{"compound": "AlSb (space group F-43m) doped with S to 1.1×10²¹ cm⁻³ (6.25% substitution of Sb)", "system": "ordered array of charge-neutral dopants, undoped lattice constants from r2SCAN+rVV10", "method": "r2SCAN meta-GGA", "remark": "not checked against measurements", "mean linear lattice strain if the cell were freed [%]": -0.606, "linear lattice strain per dopant density [Å³]": -5.66, "calculated change in the band gap from the dopants' lattice strain alone [eV]": -0.025}
{"compound": "GaN (space group P63mc) doped with 1.2×10²¹ cm⁻³ P (2.78% of the N sublattice)", "system": "host at its undoped r2SCAN lattice constants, with an ordered array of neutral impurities", "method": "r2SCAN meta-GGA", "remark": "not checked against measurements", "mean linear lattice strain if the cell were freed [%]": 0.581, "lattice strain along c if the cell were freed [%]": 0.611, "lattice strain perpendicular to c if the cell were freed [%]": 0.566, "linear lattice strain per dopant density [Å³]": 4.76, "calculated change in the band gap from the dopants' lattice strain alone [eV]": -0.118}
{"compound": "Ge-doped GaP (F-43m, 3.9×10²⁰ cm⁻³, 1.56% of P sites substituted)", "system": "host at its undoped r2SCAN lattice constants, with an ordered array of neutral impurities", "method": "r2SCAN meta-GGA", "remark": "not checked against measurements", "mean linear lattice strain if the cell were freed [%]": 0.072, "linear lattice strain per dopant density [Å³]": 1.86, "calculated change in the band gap from the dopants' lattice strain alone [eV]": 0.004}
{"compound": "CdSe:In (wurtzite, P6₃mc) with In replacing 1.39% of the Cd atoms (2.4×10²⁰ cm⁻³)", "system": "ordered array of charge-neutral dopants, undoped lattice constants from r2SCAN+rVV10", "method": "r2SCAN meta-GGA", "remark": "not checked against measurements", "mean linear lattice strain if the cell were freed [%]": 0.089, "lattice strain along c if the cell were freed [%]": 0.139, "lattice strain perpendicular to c if the cell were freed [%]": 0.063, "linear lattice strain per dopant density [Å³]": 3.63, "calculated change in the band gap from the dopants' lattice strain alone [eV]": -0.008}
{"compound": "InGaZnO4 (R3m) with I on 1.56% of the O sites (7.7×10²⁰ cm⁻³)", "system": "crystal with Ga and Zn in separate layers, periodic array of neutral dopants, site beside 1 Ga and 3 Zn, at the undoped r2SCAN lattice", "method": "r2SCAN meta-GGA", "remark": "not checked against measurements", "mean linear lattice strain if the cell were freed [%]": 0.625, "lattice strain along c if the cell were freed [%]": 1.218, "lattice strain perpendicular to c if the cell were freed [%]": 0.328, "linear lattice strain per dopant density [Å³]": 8.15, "calculated change in the band gap from the dopants' lattice strain alone [eV]": -0.087}
{"compound": "2H-phase MoTe₂ (P63/mmc) with 4.17% W-for-Mo substitution (dopant concentration 5.4×10²⁰ cm⁻³)", "system": "bulk layered structure, superlattice of neutral dopant atoms, dopant-free r2SCAN+rVV10 cell parameters", "method": "r2SCAN+rVV10", "remark": "not checked against measurements", "mean linear lattice strain if the cell were freed [%]": 0.000, "lattice strain along c if the cell were freed [%]": -0.002, "lattice strain perpendicular to c if the cell were freed [%]": 0.001, "linear lattice strain per dopant density [Å³]": 0.00, "calculated change in the band gap from the dopants' lattice strain alone [eV]": 0.000}
{"compound": "As-doped Si₃Ge (P-4m2, 1.04% of Si sites substituted, 3.8×10²⁰ cm⁻³)", "system": "long-range-ordered alloy, q = 0 dopant with periodic images, nearest neighbors 2 Si and 2 Ge, r2SCAN lattice of the undoped host, site point group mm2", "method": "r2SCAN meta-GGA", "remark": "not checked against measurements; another form is close in energy, and other methods may prefer it; rough, as the carriers share unlike valleys", "mean linear lattice strain if the cell were freed [%]": 0.009, "lattice strain along c if the cell were freed [%]": 0.083, "lattice strain perpendicular to c if the cell were freed [%]": -0.029, "linear lattice strain per dopant density [Å³]": 0.23, "calculated change in the band gap from the dopants' lattice strain alone [eV]": -0.005}
{"compound": "AlP (F-43m) with C on 6.25% of the P sites (1.5×10²¹ cm⁻³)", "system": "periodic array of neutral dopants, at the undoped r2SCAN lattice", "method": "r2SCAN meta-GGA", "remark": "not checked against measurements", "mean linear lattice strain if the cell were freed [%]": -1.059, "linear lattice strain per dopant density [Å³]": -6.97, "calculated change in the band gap from the dopants' lattice strain alone [eV]": -0.057}
{"compound": "P-3m1 HfS₂ doped with 3.1×10^20 cm^-3 V on Hf sites (2.08% substitution)", "system": "bulk layered structure, superlattice of neutral dopant atoms, dopant-free r2SCAN+rVV10 cell parameters", "method": "r2SCAN+rVV10", "remark": "not checked against measurements", "mean linear lattice strain if the cell were freed [%]": -0.128, "lattice strain along c if the cell were freed [%]": -0.077, "lattice strain perpendicular to c if the cell were freed [%]": -0.153, "linear lattice strain per dopant density [Å³]": -4.12, "calculated change in the band gap from the dopants' lattice strain alone [eV]": -0.014}
{"compound": "GaSb (F-43m) with Be on 6.25% of the Ga sites (1.1×10²¹ cm⁻³)", "system": "periodic array of neutral dopants, at the undoped r2SCAN+rVV10 lattice", "method": "r2SCAN meta-GGA", "mean linear lattice strain if the cell were freed [%]": -0.563, "linear lattice strain per dopant density [Å³]": -5.12}
{"compound": "InP (F-43m) with Sb on 3.12% of the P sites (6.1×10²⁰ cm⁻³)", "system": "periodic array of neutral dopants, at the undoped r2SCAN+rVV10 lattice", "method": "r2SCAN meta-GGA", "remark": "not checked against measurements", "mean linear lattice strain if the cell were freed [%]": 0.329, "linear lattice strain per dopant density [Å³]": 5.37, "calculated change in the band gap from the dopants' lattice strain alone [eV]": -0.058}
{"compound": "In-doped ZnSe (F-43m, 6.9×10²⁰ cm⁻³, 3.12% of Zn sites substituted)", "system": "host at its undoped r2SCAN lattice constants, with an ordered array of neutral impurities", "method": "r2SCAN meta-GGA", "remark": "not checked against measurements", "mean linear lattice strain if the cell were freed [%]": 0.487, "linear lattice strain per dopant density [Å³]": 7.08, "calculated change in the band gap from the dopants' lattice strain alone [eV]": -0.063}
{"compound": "BAs (space group F-43m) doped with Si to 1.1×10²¹ cm⁻³ (3.12% substitution of B)", "system": "host at its undoped r2SCAN lattice constants, with an ordered array of neutral impurities", "method": "r2SCAN meta-GGA", "remark": "not checked against measurements", "mean linear lattice strain if the cell were freed [%]": 0.498, "linear lattice strain per dopant density [Å³]": 4.36, "calculated change in the band gap from the dopants' lattice strain alone [eV]": 0.016}
{"compound": "BAs (F-43m) with Si on 1.56% of the As sites (5.7×10²⁰ cm⁻³)", "system": "periodic array of neutral dopants, at the undoped r2SCAN lattice", "method": "r2SCAN meta-GGA", "remark": "not checked against measurements", "mean linear lattice strain if the cell were freed [%]": -0.042, "linear lattice strain per dopant density [Å³]": -0.73, "calculated change in the band gap from the dopants' lattice strain alone [eV]": -0.001}
{"compound": "C-doped BAs (F-43m, 5.7×10²⁰ cm⁻³, 1.56% of B sites substituted)", "system": "host at its undoped r2SCAN lattice constants, with an ordered array of neutral impurities", "method": "r2SCAN meta-GGA", "remark": "not checked against measurements", "mean linear lattice strain if the cell were freed [%]": -0.055, "linear lattice strain per dopant density [Å³]": -0.96, "calculated change in the band gap from the dopants' lattice strain alone [eV]": -0.002}
{"compound": "Y-doped GaAs (F-43m, 6.9×10²⁰ cm⁻³, 3.12% of Ga sites substituted)", "system": "host at its undoped r2SCAN lattice constants, with an ordered array of neutral impurities", "method": "r2SCAN meta-GGA", "mean linear lattice strain if the cell were freed [%]": 0.501, "linear lattice strain per dopant density [Å³]": 7.30}
{"compound": "InGaZnO₄:Ta (R3m, 11.1% substitution on the Ga site, [Ta] = 1.4×10²¹ cm⁻³)", "system": "Ga and Zn in different layers, q = 0 dopant with periodic images, r2SCAN lattice of the undoped host, site point group m", "method": "r2SCAN meta-GGA", "remark": "not checked against measurements; another form is close in energy, and other methods may prefer it", "mean linear lattice strain if the cell were freed [%]": 0.773, "lattice strain along c if the cell were freed [%]": 0.509, "lattice strain perpendicular to c if the cell were freed [%]": 0.905, "linear lattice strain per dopant density [Å³]": 5.67, "calculated change in the band gap from the dopants' lattice strain alone [eV]": -0.083}
{"compound": "InGaZnO4 (R3m) with W on 4% of the Zn sites (4.9×10²⁰ cm⁻³)", "system": "crystal with Ga and Zn in separate layers, periodic array of neutral dopants, at the undoped r2SCAN lattice, site symmetry 3m", "method": "r2SCAN meta-GGA", "remark": "not checked against measurements", "mean linear lattice strain if the cell were freed [%]": 0.236, "lattice strain along c if the cell were freed [%]": 0.303, "lattice strain perpendicular to c if the cell were freed [%]": 0.202, "linear lattice strain per dopant density [Å³]": 4.80, "calculated change in the band gap from the dopants' lattice strain alone [eV]": -0.029}